Simulation summary

Compound, Space group, System, Method, Remark, Result
LiPd2Sn, "Fm-3m, #225", "substitutional Au on the Pd site (AuPd), 1 of 16 replaced", PBE, -, lattice parameter a 6.371 Å; ⟨d⟩ from the doped site to its 8 NNs 2.779 Å; change in cell volume per atom 0.948 %
Al2NP, P3m1, -, PBEsol+D3, doubtful: it includes the strain energy of another functional's geometry, E_f -0.7 eV per atom
TaNbC2, "P-6m2, #187", "(11-20) surface plane, 3.7 Å thin film", PBEsol, -, mean nearest-neighbour distance 2.084 Å; film thickness t from the outermost nuclear positions 2.946 Å; minimum interatomic distance 1.999 Å
Si2CGe, R3m, "(11-20) surface, 7.1 Å film", revPBE+D3(BJ), -, E_vac − E_F 4.7 eV